First-principles data

tetragonal Co<sub>3</sub>CrV<sub>4</sub> (P4/mmm), +2% biaxial strain in the (001) plane; DFT-PBEsol (remark: doubtful); strain energy per atom: 8.715 meV/atom
monoclinic As<sub>3</sub>SbSe<sub>6</sub> (P2<sub>1</sub>/m), -1.6% uniaxial strain along [100]; PET-OMAD-S+D3(BJ) (machine-learned potential); strain energy per atom: 0.928 meV/atom; σ<sub>uniaxial</sub> (tensile > 0): -0.818 GPa
Hf3Mn2Pd (P4/mmm), -2% biaxial strain in the (110) plane; SevenNet-0 (machine-learned potential); strain energy per atom: 7.492 meV/atom; average in-plane stress (tensile positive): -3.811 GPa
orthorhombic In<sub>2</sub>N<sub>6</sub>Sc<sub>3</sub>Y (Amm2), -2.4% biaxial strain in the (001) plane; DFT-PBEsol; strain energy per atom: 16.49 meV/atom; average in-plane stress (tensile positive): -9.027 GPa
C8H7SbTe2 (P21), -0.5% biaxial strain in the (001) plane; r²SCAN+D3(BJ); strain energy per atom: 0.112 meV/atom; average in-plane stress (tensile positive): -0.235 GPa
trigonal CoNb<sub>3</sub>Ni<sub>2</sub>Si<sub>3</sub> (P3m1), -0.5% biaxial strain in the (0001) plane; DFT-PBEsol; strain energy per atom: 0.739 meV/atom; average in-plane stress (tensile positive): -1.368 GPa
monoclinic Co<sub>6</sub>Ru (C2/m), +1% biaxial strain in the (100) plane, other dimensions held; MACE-MPA-0 (machine-learned potential); strain energy per atom: 3.084 meV/atom; average in-plane stress (tensile positive): 4.217 GPa
orthorhombic K<sub>2</sub>O<sub>4</sub>PTl (Imm2), +1.5% biaxial strain in the (001) plane, other dimensions held; DFT-PBEsol; strain energy per atom: 1.492 meV/atom; average in-plane stress (tensile positive): 1.175 GPa